| Formula | Space group | Case | Method | Remark | Result |
|---|---|---|---|---|---|
| corundum (aluminum oxide) | - | Zr atom occupying an Al lattice site neighboring a F atom occupying an O lattice site, charge -1, spin 1/2, about C1 symmetry, nucleus: Al with 5 O at 1.81 to 2.06 Å, 2.67 Å from the atom with the most spin | HSE06 | the isotropic part lacks core polarization | aluminum-27 A-tensor principal value closest to zero 103 MHz; intermediate-magnitude principal value of the ²⁷Al hyperfine tensor 103 MHz; largest-magnitude principal value of the ²⁷Al hyperfine tensor 130 MHz |
| α-cristobalite SiO₂(101) at a hydroxyl coverage of 4.9 nm⁻² (one OH per silanol Si) | - | reaction Zn-O-H* + ZnEt2 → Zn-O-ZnEt* + C2H6 (next cycle's ligand exchange; following O-H* + ZnMe2 → O-ZnMe* + CH4 and then O-ZnMe* + H2O → O-Zn(OH)* + CH4; the grafted Zn is bonded to one O and one OH of the surface), computational cell spanning 1.63 nm^2 | transition-state theory on rev-vdW-DF2//r2SCAN+rVV10 | r2SCAN+rVV10 missed its lab check on barriers; a barrierless path may exist; the reference surface relaxed to a lower form | log10 surface reaction rate constant (s⁻¹, from the adsorbed state, 300 °C) 4.3; log10 surface reaction rate constant (s⁻¹, from the adsorbed state, 400 °C) 5.5 |
| amorphous HfO2 with 6.7 OH per nm² | - | surface Hf atom (bonded to 6 O, and to Cl of the adsorbate; 1.3 Å below the adsorbate-free surface's top heavy atom) beside reacted SiMe2Cl2 (split into C2H6ClSi (on O) and Cl (on Hf)), coverage 0.84 per nm² | r2SCAN ΔSCF on r2SCAN+rVV10 geometries | its lab check passed, but had no case like this; one small patch, and a learned potential made the glass; its calibration, in a metal, may not carry over; other products may be lower; less sure for a transition metal in a compound | Hf 4f7/2 core-level binding energy (CLBE, from the surface's pre-adsorption vacuum level, aligned to one measured peak) 21.42 eV |
| individual antimony adatom on the surface of monolayer 1T-ZrS₂ | - | - | r2SCAN+rVV10 | - | d_min(adatom–S) at the lowest-energy adsorption site 2.42 Å; elevation above the unadsorbed surface's outermost atom at the energetically lowest site 1.90 Å; net atomic charge from Bader analysis at the most stable site 0.38 e; unsigned Hirshfeld spin moment of the adatom in its ground-state adsorption site 0.81 μ_B |
| tetragonal (P42/nmc) ZrO2 with Si on 3.12% of the cation sites and Ti on 3.12% of the cation sites | - | stress-free, one quasi-random Zr30SiTiO64 cell | r²SCAN | the same calculation in r2SCAN+rVV10 missed its lab check; the polar phase is strongly distorted | energy difference from the polar Pca2_1 phase, E − E(Pca2_1) -11.1 meV per formula unit |
| the reaction CH3OH* → CH3O* + H* on Mo(321) precovered with 10.8 F per nm² | - | 1.11 nm² cell | RPBE//rev-vdW-DF2 | not checked against measurements | reaction energy relative to isolated adsorbed species, without coadsorbate interactions -0.47 eV |
| freestanding (101)-oriented tetragonal ZrO₂ (P42/nmc) thin film with a thickness of 6 cation layers | - | Miller indices referred to the 3.6 × 3.6 × 5.2 Å cell, 2 H₂O per face, 1 Sr_Zr + 1 V_O per 45 Å² surface cell, dopants in the middle layers | one-shot HSE06 on r2SCAN+rVV10 orbitals and geometries | not checked against measurements; sensitive to the arrangement of H; the k-mesh can miss a band edge | ionisation potential referenced to the higher of the two faces' vacuum levels 7.73 eV; E_vac − E_VBM at the surface with the lower E_vac 7.59 eV; electron affinity χ on the side with the higher vacuum level 1.99 eV; electron affinity Eea of the termination with the lower vacuum energy 1.86 eV; computed band gap Eg (counting any surface states) 5.7 eV |
| polar orthorhombic (Pca21) Hf0.5Zr0.5O2 with Ba on 3.12% of the cation sites and W on 3.12% of the cation sites | - | stress-free, one quasi-random Hf15Zr15BaWO64 cell, uniform polarization reversal with oxygen crossing the cation planes, through Pbcm | r²SCAN | the same calculation in r2SCAN+rVV10 missed its lab check; real films switch at far lower fields | Ec,int from the path's maximum slope, forward direction 16.1 MV/cm; intrinsic coercive field from the maximum slope of the switching path, backward 17.7 MV/cm |
| GaN (gallium nitride) | - | F in an interstitial position neighboring a Mg atom occupying a Ga lattice site, charge -1, spin 1/2, about Cs symmetry, nucleus: N with 3 Ga at 1.89 to 1.95 Å, with the most spin | r2SCAN on HSE06 geometries | in a test radical the isotropic part was over 25% off the all-electron value | ¹⁴N Fermi contact hyperfine constant 57.7 MHz; ¹⁴N anisotropic hyperfine constant b (A∥ = a + 2b) 38.2 MHz |
| Zn on Hf's site near the interface of amorphous HfO2 on amorphous InGaZn4O7 | - | 1.1 Å into the amorphous HfO2 from interface 2, at a site bonded to 6 O | r²SCAN | one site in one model; a metastable level in HSE06; involves a charge at which the stack's own anions bond to each other; the same calculation in HSE06 missed its lab check | trap energy ET − EV for the 0/-1 transition, with respect to the a-InGaZn₄O₇ valence band 0.39 eV |
| ZnInGaO4 | R3m | Ce on Zn's site, ordered model, charge +2 | HSE06 (partly with r2SCAN force constants) + T-matrix | not checked against measurements; the defect's scattering is probably a little low; a charged defect's resonance can depend on the cell's size; the real, disordered material conducts heat much less well | frequency of the lowest phonon-scattering resonance, sharp or broad, determined from scattering phase shifts 2.0 THz |
| gas-phase oxidative insertion of Ir(cod)(acac) into SiH₂Cl₂ to form IrH(SiHCl₂)(cod)(acac) | - | acac: acetylacetonate, cod: 1,5-cyclooctadiene | transition-state theory with Eckart tunneling on r2SCAN-D4//ωB97X-D3(BJ) | the same calculation in ωB97M-V missed its lab check on rates; overstated, as the saddle lies below the reactants; may be far slower at low pressure | log10 k at 100 °C (high-pressure limit, k in cm³ molecule⁻¹ s⁻¹) -16.3; log10 k at 200 °C (high-pressure limit, k in cm³ molecule⁻¹ s⁻¹) -16.2; log10 k at 300 °C (high-pressure limit, k in cm³ molecule⁻¹ s⁻¹) -16.1; log10 k at 400 °C (high-pressure limit, k in cm³ molecule⁻¹ s⁻¹) -16.1 |
| H₃O⁺-mediated hydrolytic rupture of the Zr–N bond of the oxidized zirconium nitride surface model Zr(OH)₃-NHZr(OH)₃ in aqueous acid | - | 3 additional explicit water molecules, 1 M etchant, hydrolysis | PBE0-D3(BJ)/SMD//B3LYP-D4 | this method missed its lab check; includes the metal's uptake of water; the metal may hold too few waters; forms with a further bridge, which can be much lower, were left out | free energy of the product complex with respect to the isolated reactants at 25 °C -200.7 kJ/mol |
| fluorine-terminated m-HfO₂(1̄11) with a F surface density of 18.3 nm⁻² | - | reaction Hf(acnac)* + F* + Hacnac(g) → Hf(acnac)2* + HF(g) (acnac = 4-iminopent-2-en-2-olate) at a top Hf atom (originally bonded to 6 F; already out on the surface, 6.3 Å from its lattice site), with surface reconstruction, 1.31 nm² surface cell | HSE06-D3(BJ)//r2SCAN+rVV10 | not checked against measurements; the surface has many rebuilt forms, and lower ones may exist; the surface is metastable, as it has a lower form | energy change on ligand uptake -0.96 eV |
| rock-salt Al₀.₇₅Sc₀.₂₅N co-doped with 4.17 at.% Mg and 4.17 at.% Si (cation basis) | - | relaxed lattice parameters and positions (zero stress), one Al₃₂Sc₁₂Si₂Mg₂N₄₈ SQS, no configurational averaging | r2SCAN+rVV10 | - | volume per cation site 18.16 Å³ |
| surface reaction Al(C₂H₅)₂* + RuCl₄* ⟶ Al(C₂H₅)₂Cl* + RuCl₃* on the Al/Ru-terminated RuAl(110) slab | - | - | r2SCAN+rVV10//rev-vdW-DF2 | this method puts whole depositions too far uphill; the slab's lower magnetic state isn't used | reaction energy relative to isolated adsorbed species, without coadsorbate interactions 0.14 eV |
| gamma-indium monoselenide | #160 | Mn in an interstitial position, chemical potentials referenced to the elemental phases | rev-vdW-DF2 with HSE06 band edges | a lower state may be missing; not checked against measurements | formation energy with the Fermi level at midgap 1.16 eV; stable charge state q at midgap EF 2 e |
| the reaction N2H4* → NH2NH* + H* on Rh(111) precovered with 3.0 PF3 per nm² | - | 1.01 nm² cell | harmonic transition-state theory on optB88-vdW//rev-vdW-DF2 | the same calculation in rev-vdW-DF2 missed its lab check on clean surfaces' barriers | log10 kf(200 °C) in s⁻¹ 4.4; log10 kf(300 °C) in s⁻¹ 5.9; log10 kf(400 °C) in s⁻¹ 6.9; 300 °C reverse rate constant per site at unit coverages, log10(k/s⁻¹) 3.5 |
| SrF₂(111) facet | - | ligand transfer F* + Sn(acac)2 → acac* + SnF(acac), which hands acac to a top Sr atom (originally bonded to 7 F), in-plane supercell area: 1.29 nm2 | rev-vdW-DF2//r2SCAN+rVV10 | not checked against measurements | initial-state adsorption energy E_ads (negative values indicate binding) -0.95 eV; ΔEr from isolated reactants to desorbed products 0.28 eV |
| amorphous indium gallium zinc oxide with an atomic ratio of In:Ga:Zn = 5:1:6 | - | Zn atom (with a share of the trapped electrons; neighbours O at 1.96, 2.04 and 2.07 Å; nearest metal Zn at 2.36 Å; 3.18 Å from the defect) at interstitial H (charge -1; as a hydroxyl; nearest metals Zn at 2.3 Å, In at 2.5 Å, Ga at 2.8 Å, In at 3.0 Å and Zn at 3.2 Å) | LAK ΔSCF on r2SCAN geometries | not checked against measurements; a learned potential made the glass; it may ionize in a larger cell; metals trap two of the electrons, and in HSE06 such forms are almost never as stable as charge +1; includes a lasting rearrangement of the glass; without the cell's charged background, about 0.2 eV higher per unit of positive charge | Zn 2p XPS binding energy shift vs. the mean over Zn atoms in the defect-free film -0.19 eV |
| clean (2 × 1) Si(001) surface | - | gain peak (mostly the symmetric Si-H stretch of SiH3 bonded to Ge) in the infrared difference spectrum (after less before, reacting groups only, field normal to the surface, 20 cm-1 line width) of the step SiH4(g) → SiH3* + H* (at neighbouring atoms of two dimers in one row (bare Si and bare Ge)), slab model with a cell area of 2.4 nm² | r2SCAN+rVV10 | not checked against measurements; the product may have lower forms | IR intensity gained per cell (single-line equivalent at equal height) 20 km/mol |
| amorphous indium gallium zinc oxide with an atomic ratio of In:Ga:Zn = 2:3:1 | - | O atom (of a hydroxyl; neighbours Ga at 1.88 Å (which has 4 O), Ga at 1.95 Å (5 O); H at 1.011 Å; 1.01 Å from the defect) at interstitial H (charge +1; as a hydroxyl; nearest metals Ga at 2.3 Å, Ga at 2.5 Å, Ga at 2.5 Å, Ga at 2.9 Å and Zn at 3.0 Å) | LAK on r2SCAN geometries | such values missed their lab check; a learned potential made the glass; includes a lasting rearrangement of the glass | ¹⁷O NMR quadrupolar coupling parameter C_Q 5.73 MHz; EFG tensor asymmetry 0.29 |
| TiN (titanium nitride) | #225 | (332) face, unreconstructed vicinal of Ti-terminated (111), edge termination lowest in energy in PBEsol at midpoint chemical potentials, minimum coordination 3 (on Ti), Δn_N = +0.67 per period relative to crystal and terraces | r2SCAN+rVV10 on rescaled PBEsol geometries | not checked against measurements; run without spin, though a magnetic state lies lower | surface energy (chemical potentials midway between the pure elements' limits) 4.0 J/m² |
| dissociation of adsorbed Al(CH₃CH(CH₂)CH₃)Cl₂ into adsorbed AlCl₂ and adsorbed CH₃CH(CH₂)CH₃ on Al-terminated D023-ZrAl₃(110) | - | - | optB88-vdW//rev-vdW-DF2 | this method puts whole depositions too far uphill | reaction energy relative to isolated adsorbed species, without coadsorbate interactions 0.34 eV |